Simulation summary

formula & symmetry & case & functional & remark & result \\
\hline
CsCrCl$_3$ & C2/m, #12 & - & DFT-PBEsol & not the ground state & energy of formation -1.4 eV/atom \\
(110)-oriented AgPS$_3$ surface & C2/m, #12 & 17.0-Å-thick slab & DFT-PBE & - & electron affinity 4.3 eV \\
ordered Ca$_3$AsCl$_{1.5}$Br$_{1.5}$ & P$\bar{4}$m2, #115 & substitutional S impurity at the Cl site (site 2 of 2), 1 in every 6 substituted & DFT-PBEsol & doubtful & net spin moment of the cell 0.473 μB; largest spin moment on one atom 0.061 μB \\
(100)-oriented orthorhombic ZnGeN$_2$ surface & - & 8.2-Å-thick slab & DFT (LDA) & - & electron affinity 4.7 eV \\
(101)-oriented CuAl2-type Zr$_2$Ni surface & - & 6.1-Å-thick slab & DFT-r2SCAN & doubtful: it includes the strain energy of another functional's geometry & surface energy 1.9 J/m2 \\
InAlGaBP$_4$ & Pm, #6 & substitutional Sn impurity at the In site, 1 in every 4 substituted & DFT (LDA) & doubtful & theoretical widest gap near the Fermi level 0.242 eV \\
Ca$_4$Cl$_5$F$_3$ & P$\bar{4}$3m, #215 & - & DFT (LDA) & - & highest zone-centre vibration of the computed cell 309.9 cm⁻¹ \\
(11$\bar{2}$0)-oriented KO$_3$Br surface & R3m, #160 & 12.1-Å-thick slab & PBE+D3(BJ) & - & ionization energy 6.6 eV \\
A15 Nb$_3$Ga & - & - & DFT-PBEsol & doubtful: it includes the strain energy of another functional's geometry & energy of formation -0.2 eV/atom \\
PtTeS & - & two-dimensional structure & HSE06@PBE & - & ionization energy 5.1 eV \\
(010)-oriented Au$_2$O$_3$ surface & Fdd2, #43 & 9.6-Å-thick slab & HSE06@PBE & doubtful: the step to a band edge, which was taken from another method's bands, may not hold here & theoretical smallest direct gap 1.205 eV \\
ordered AlP$_{0.2}$As$_{0.8}$ & R3m, #160 & - & MACE-MPA-0 (machine-learned potential) & - & lowest optical phonon at the zone centre (negative if imaginary) 54.21 cm⁻¹ \\
ordered Mg$_2$Sn$_{0.5}$Si$_{0.5}$O$_4$ & F$\bar{4}$3m, #216 & - & PBE+D3 & - & theoretical band gap 3.1 eV \\
Al4AsSb3 & Cm & (010) surface, 8.6 Å film & TPSS & - & ionization energy 5.0 eV \\
BiSbTe3 & Cm & - & PBE+D3(BJ) & - & lattice constant a 14.99 Å; lattice constant b 8.660 Å; lattice constant c 11.20 Å; density 7.281 g/cm³; mean distance to the nearest neighbour 3.044 Å; β of the conventional cell 116.5 ° \\
HfSnS$_4$ & P2/m, #10 & two-dimensional structure, 1-layer & HSEsol & - & theoretical band gap 1.1 eV \\
(11$\bar{2}$0)-oriented rhombohedral perovskite BiAlO$_3$ surface & - & 5.4-Å-thick slab & HSE06@PBE & - & ionization energy 6.1 eV \\
(110)-oriented 3C-SiC surface & F$\bar{4}$3m, #216 & H-terminated 7.7 Å slab & HSE06@PBE & - & electron affinity 2.7 eV \\
TiCuAl2 & Pmn21 & (100) surface, 4.1 Å film & DFT-PBEsol & - & surface energy 1.7 J/m2 \\
Y3Au3Sb4 & I-43d & neutral Y vacancy, 40-atom cell, from the pure elements & DFT-PBEsol & - & defect formation energy 4.4 eV \\
(110)-oriented chalcopyrite CuAlS$_2$ surface & I$\bar{4}$2d, #122 & 3.8-Å-thick slab & DFT-PBE & - & electron affinity 3.3 eV \\
(10$\bar{1}$0)-oriented ordered PbS$_{0.75}$Se$_{0.25}$ surface & R$\bar{3}$m, #166 & 6.2-Å-thick slab & PW91 & doubtful: it includes the strain energy of another functional's geometry & surface energy 0.4 J/m2 \\
ordered Rb$_{0.5}$Na$_{0.5}$HO & Pm, #6 & - & DFT (LDA) & - & volume 14 Å³/atom \\
LaTaN$_2$O & Fmmm, #69 & substitutional C impurity at the N site (6-fold site), doped with 6.25% carbon & WC & doubtful: the moment doesn't fit the electron count, so bands are partly filled on this k-mesh & net spin moment of the cell 0.778 μB; largest spin moment on one atom 0.357 μB \\